Calculated properties

| Crystal | System | Theory | Remark | Result |
|---|---|---|---|---|
| hydroxyl-terminated wurtzite ZnO(0001) with bridging OH at a surface density of 5.6 nm⁻² | surface Zn atom (bonded to 4 O; 1.4 Å below the surface's top heavy atom; one of 6 alike) | r²SCAN+rVV10 | the slab has an unscreened polarization field | shortest bond length Zn-O 1.94 Å; longest bond length Zn-O 2.09 Å |
| clean a-InGaZnO<sub>4</sub> slab | surface Zn atom (bonded to 2 O, and to C of the adsorbate; 2.9 Å below the adsorbate-free surface's top heavy atom) beside intact adsorbed hexafluorobutadiene, adsorbed at an areal density of 0.86/nm² | r²SCAN+rVV10 | one small patch, and a learned potential made the glass; a bond of the surface opens | shortest bond length Zn-O 1.88 Å; longest bond length Zn-O 1.94 Å; bond length Zn-C (to the adsorbate) 1.99 Å |